DFT-r2SCAN run on molybdenum (110) (clean starting surface, added nitrogen coverage 4.8 nm⁻²), recoil ejection of MoN from the surface, whole-group outward normal kick of MoN (shared ligands counted), surface bonds 10 Mo-Mo + 1 Mo-N + 2 N-Mo, Mo depth 0.94 Å below the highest atom, 0.84 nm² cell at 0 K finished: mean Bader charge of the Mo bonded to it (before the kick) = 0.23 e, mean Bader charge of the N bonded to it (before the kick) = -1.20 e